DFT results

[r²SCAN] CsSc8Ge2S8 [P2/m]: bulk modulus = 50 GPa
[DD-r2SCANH with spin-orbit coupling] orthorhombic BaCaMgP₂ [Cmc2₁, no. 36]: excess of the least direct gap over the band gap by DD-r2SCANH = 0.20 eV
[r2SCAN+D3] rhombohedral Ca₂Hg₅Cd₅O₁₀(OH)₂Cl₂ (0001) surface [R3m, no. 160]: semilocal ionisation energy = 8.03 eV, semilocal electron affinity = 6.58 eV
[r²SCAN] KTl3Cr2V2Cl10F2 [P1]: density = 4.22 g/cm³, energy above competing phases = 35 meV/atom, cohesive energy = 3.61 eV/atom
[HSE06] tetragonal Ba₁₆Sr₇PtU₈O₄₈ [I4/mmm, no. 139]: volume = 18 Å³/atom
[r²SCAN] orthorhombic LaNiZn [Pnma, no. 62]: density = 7.48 g/cm³, energy above competing phases = 5 meV/atom, cohesive energy = 3.71 eV/atom, states at Fermi level = 0.68 per eV per atom
[r²SCAN] tetragonal Ta₂NbHg [P4/nmm, no. 129]: density = 14.45 g/cm³, energy above competing phases = 95 meV/atom, cohesive energy = 5.61 eV/atom, states at Fermi level = 0.65 per eV per atom
[G₀W₀@r2SCAN] tetragonal BaZnAsF [P4/nmm, no. 129], start: r²SCAN: least direct gap by G0W0 from r2SCAN = 1.31 eV, excess of the least direct gap over the band gap by G0W0 from r2SCAN = 0.00 eV
[r²SCAN] tetragonal Cu₂AsO₄ (103) surface [I4₁/amd, no. 141]: surface energy = 0.5 J/m2
[r2SCAN+rVV10] triclinic Ag₅AuSc₂Sb₄S₁₂ [P-1, no. 2]: magnetic moment = 0.0 μB/atom
[the study of adsorption in HSE06 (starting from r2SCAN's structures)] Ba8Ni3Ta4O24 [R-3m], (0001) surface, slab: large: adsorption energy of OH by HSE06 = 2.20 eV
[r²SCAN] orthorhombic Gd₇HfV₇SiO₃₂ (012) surface [I222, no. 23]: surface energy = 1.6 J/m2